compound	system	functional	remark	result
a-SiO₂-P₂O₅-B₂O₃ (molar ratio 75:15:10)	-	r²SCAN+rVV10	a learned potential made the glass	density 2.314 g/cm³; Young's modulus 57.583 GPa; mean coordination of the cations 3.890; mean bond length 1.573 Å; formation energy -2.704 eV/atom
a-In₂O₃-Ga₂O₃-SnO₂ (26.8 mol% Ga₂O₃ and 21.4 mol% SnO₂, balance In₂O₃)	-	r²SCAN+rVV10	a learned potential made the glass	Cahill-Pohl minimum thermal conductivity at 300 K 0.92 W/(m K); Cahill-Pohl minimum thermal conductivity at high temperature 1.0 W/(m K); longitudinal speed of sound 5.07 km/s; transverse speed of sound 2.55 km/s
amorphous TiO₂-doped HfO₂ (16 mol% TiO₂)	-	r²SCAN+rVV10	a learned potential made the glass; this method failed its lab check; its conductivities tend to be low	Allen-Feldman thermal conductivity (100 K) 0.412 W/(m K); Allen-Feldman thermal conductivity (150 K) 0.579 W/(m K); Allen-Feldman thermal conductivity (200 K) 0.708 W/(m K); Allen-Feldman thermal conductivity (250 K) 0.805 W/(m K); Allen-Feldman thermal conductivity (400 K) 0.963 W/(m K); Allen-Feldman thermal conductivity (500 K) 1.01 W/(m K)
a-Ga₂O₃-ZnO-In₂O₃-SnO₂ (molar ratio 52.4:28.6:6.3:12.7)	-	r²SCAN+rVV10	a learned potential made the glass; this method failed its lab check; its conductivities tend to be low	Allen-Feldman thermal conductivity at 300 K 0.828 W/(m K); thermal diffusivity at 300 K 0.320 mm²/s
Zr₆₇Cu₂₈Al₅ metallic glass	-	r2SCAN	a learned potential made the glass; not converged	thermopower at 300 K 2.8 μV/K
Fe₇₃B₁₈Ni₉ metallic glass	-	r2SCAN	a learned potential made the glass	harmonic heat capacity (500 K) 0.491 J/(g K); harmonic heat capacity (600 K) 0.500 J/(g K)
a-In₂O₃-SnO₂-ZnO (27.4 mol% In₂O₃ and 22.9 mol% ZnO, balance SnO₂)	-	r²SCAN+rVV10	a learned potential made the glass	density 6.610 g/cm³; Young's modulus 114.412 GPa; mean coordination of the cations 5.478; mean bond length 2.096 Å; formation energy -1.747 eV/atom
a-HfO₂-ZrO₂-Al₂O₃ (molar ratio 63.8:29.8:6.4)	-	r²SCAN+rVV10	a learned potential made the glass	mean Born charge (Al) 3.09 e; mean Born charge (Hf) 5.02 e; mean Born charge (O) -2.48 e; mean Born charge (Zr) 5.09 e
a-Al₄₂.₈₆N₁₄.₂₉O₄₂.₈₆	Al interstitial (Alᵢ)	HSE06	this method missed its lab check in oxides; a learned potential made the glass; only 3 of 6 sites gave a value	standard deviation over sites of the vertical level above valence band (charge +2 to +1) 0.86 eV
a-Si₀.₆₄Mg₀.₃₆O₁.₀₂N₀.₄₂	-	r²SCAN+rVV10	a learned potential made the glass	harmonic heat capacity (100 K) 0.243 J/(g K); harmonic heat capacity (150 K) 0.413 J/(g K); harmonic heat capacity (200 K) 0.557 J/(g K); harmonic heat capacity (250 K) 0.675 J/(g K); harmonic heat capacity (300 K) 0.772 J/(g K); harmonic heat capacity (400 K) 0.913 J/(g K)
a-Al₂O₃-SiO₂-Ta₂O₅ (molar ratio 29.8:58.2:12.1)	-	r2SCAN	a learned potential made the glass	formation energy -2.980 eV/atom
amorphous Lu₂O₃-doped La₂O₃ (23 mol% Lu₂O₃)	-	r²SCAN+rVV10	a learned potential made the glass	Cahill-Pohl minimum thermal conductivity at 300 K 0.67 W/(m K); Cahill-Pohl minimum thermal conductivity at high temperature 0.72 W/(m K); longitudinal speed of sound 4.27 km/s; transverse speed of sound 2.10 km/s
a-Al₀.₃₇Si₀.₃₃B₀.₃O₁.₁₃N₀.₃₆	-	r²SCAN+rVV10	a learned potential made the glass	mean Born charge (Al) 2.80 e; mean Born charge (B) 2.08 e; mean Born charge (N) -2.04 e; mean Born charge (O) -1.76 e; mean Born charge (Si) 3.19 e
a-Al₀.₅₆Si₀.₄₄O₀.₇₉N₀.₆₂	-	r²SCAN+rVV10	a learned potential made the glass; this method failed its lab check; its conductivities tend to be low	Allen-Feldman thermal conductivity (100 K) 0.510 W/(m K); Allen-Feldman thermal conductivity (150 K) 0.812 W/(m K); Allen-Feldman thermal conductivity (200 K) 1.04 W/(m K); Allen-Feldman thermal conductivity (250 K) 1.22 W/(m K); Allen-Feldman thermal conductivity (400 K) 1.51 W/(m K); Allen-Feldman thermal conductivity (500 K) 1.61 W/(m K)
a-B₂O₃-Al₂O₃ (42 mol% Al₂O₃, balance B₂O₃)	-	r²SCAN with HSE06's shift	a learned potential made the glass	calculated Tauc gap 6.986 eV; refractive index at 633 nm 1.565
a-C₅₂Si₄₈ (2.216 g/cc)	-	r²SCAN+rVV10	a learned potential made the glass	Young's modulus 175.834 GPa; mean bond length 1.903 Å; formation energy 0.394 eV/atom; pressure -7.793 GPa
amorphous Ge21S79	-	a learned potential	-	density 2.269 g/cm³; number density 33.672 atoms/nm³; mean coordination 2.426
Fe₄₅Co₃₅B₁₅Zr₅ metallic glass	-	r2SCAN	a learned potential made the glass	density 7.76 g/cm³
a-SiO₂-Al₂O₃-Ta₂O₅ (molar ratio 78.8:17.6:3.6)	-	a learned potential	-	density 2.643 g/cm³; number density 68.499 atoms/nm³; mean coordination of the cations 4.099
a-Ga₂O₃-SiO₂-WO₃-In₂O₃ (molar ratio 28:40:26.7:5.3)	-	r²SCAN+rVV10	a learned potential made the glass; the cells have voids	density 4.51 g/cm³
a-Si₀.₈₁Mg₀.₁₄Y₀.₀₅O₀.₉₄N₀.₆	-	HSE06	a learned potential made the glass	calculated gap with tail states 4.785 eV
a-Ta₂O₅-Bi₂O₃-Al₂O₃ (molar ratio 61:29:10)	-	r²SCAN+rVV10	a learned potential made the glass; this method failed its lab check; its conductivities tend to be low	Allen-Feldman thermal conductivity (600 K) 0.729 W/(m K)
Fe₇₁B₁₈Zr₁₁ metallic glass	-	r2SCAN	a learned potential made the glass	density 7.25 g/cm³
a-GeO₂-SiO₂ (45 mol% SiO₂, balance GeO₂)	-	r²SCAN+rVV10	a learned potential made the glass; the cells have voids	harmonic heat capacity (500 K) 0.725 J/(g K); harmonic heat capacity (600 K) 0.765 J/(g K)